Computed values

crystal	symmetry	system	functional	remark	result
In4GaAs5	I-4	(100) surface, 4.7 Å film	r2SCAN	-	mean nearest-neighbour distance 2.584 angstrom; distance between the top and bottom atomic planes of the slab 3.947 angstrom; shortest interatomic distance 2.401 angstrom
trigonal In5AlN4P2	P3m1	-	r2SCAN	-	enthalpy of formation -0.16 eV/atom
TaNb2N3	P-3m1	Bi substituting for Nb (site 1 of 2), 1 in 16	HSE06	-	substitution energy E_sub 7.46 eV
hexagonal NaBeAs	P63/mmc	neutral arsenic-site vacancy, 54 atoms per supercell, pure elements as reference	vdW-DF2	doubtful: it includes the strain energy of another functional's geometry	E_f 4.57 eV
rhombohedral SrB2PtO6	R-3	substitutional zinc on the boron site, 1/8 substitution	PBEsol	-	calculated largest energy gap near the Fermi level 1.850 eV; calculated HOMO-LUMO gap 0.000 eV
tetragonal Ta2Ir2AlSb	I-42d	-	HSE06	-	calculated bandgap energy 1.25 eV
monoclinic Ba2Sr8Mg(100)	C2/m	film thickness 8.3 Å	GAM	-	vacuum work function 2.44 eV
trigonal Sr3Ta2TiO9	P-3m1	-	HISS	-	compression modulus 202 GPa
RuCu	-	film with its surfaces parallel to the (11-20) planes, about 8 Å thick, with cobalt in place of the outermost ruthenium	r2SCAN	doubtful	vacuum work function 4.44 eV
rhombohedral MgSc4PtCu2	R-3m	-	rev-vdW-DF2	-	average DOS within approximately ±0.4 eV of the Fermi level 0.829 states/eV per atom
monoclinic ordered HfS1.4Se0.6	Cm	nanosheet, N = 2 layers	HSE06+D3(BJ)	doubtful	effective mass of electrons 0.43 m₀
cubic ordered Nb3Te0.5S0.5	Pm-3	-	PET-OMAD-S (machine-learned potential)	-	shear modulus (VRH average) 70.66 GPa; polycrystalline Young's modulus (Hill) 185.8 GPa; ω_max(Γ) of the simulation cell 259.2 cm^-1; Poisson's ratio (Voigt–Reuss–Hill average) 0.315; polycrystalline longitudinal elastic wave velocity vl 5.453 km/s; polycrystalline transverse sound velocity 2.836 km/s
tetragonal Ti2RuAu	P4/mmm	substitutional hafnium on the titanium site, 1/16 substitution	rev-vdW-DF2	-	average DOS within approximately ±0.4 eV of the Fermi level 0.915 states/eV per atom
SrCa3Mg	Pm-3m	In substituting for Mg, 1 in 6	PET-OMat-S (machine-learned potential)	-	substitution energy E_sub -1.02 eV
orthorhombic FrTl2F7	Cmmm	neutral interstitial fluorine, 30-atom supercell	DD-r2SCANH	doubtful	calculated largest energy gap near the Fermi level 5.012 eV
monoclinic NbWAl6(010)	C2/m	film thickness 5.8 Å	AM05	-	vacuum work function 4.07 eV
orthorhombic Ag3Au3Cu	Imm2	-	PBEsol	-	polycrystalline transverse sound velocity 1.485 km/s; θD from the mean sound velocity 198.2 K
monoclinic Nb4Ru(001)	C2/m	film thickness 8.5 Å	r2SCAN	-	vacuum work function 3.69 eV
tetragonal NbPt8	I4/mmm	-	PBEsol	-	average volume per atom 15.2 A^3/atom
NdIrSi3	I4mm	-	r2SCAN	-	average DOS within approximately ±0.4 eV of the Fermi level 0.557 states/eV per atom; spin polarisation near the Fermi level 51.18 %; highest spin moment of any atom 2.796 μB
monoclinic VMoSb4	Cm	substitutional arsenic on the antimony site (next to 2 Mo, 3 Sb and 1 V), 1/24 substitution	r2SCAN	-	substitution energy E_sub -0.41 eV
orthorhombic AgCu4AuSn2	Amm2	neutral tin-on-copper antisite (site 1 of 2), 32-atom supercell	r2SCAN	-	mean radial shift ⟨Δr⟩ of the defect's first neighbours (negative if inward) 0.092 angstrom; maximum change in position of a host atom 0.285 angstrom
monoclinic VMoAs4	Cm	substitutional phosphorus on the arsenic site (next to 3 As, 2 Mo and 1 V), 1/24 substitution	r2SCAN	-	substitution energy E_sub -0.30 eV
rhombohedral Zr2V3W	R-3m	-	PBEsol	-	compression modulus 171 GPa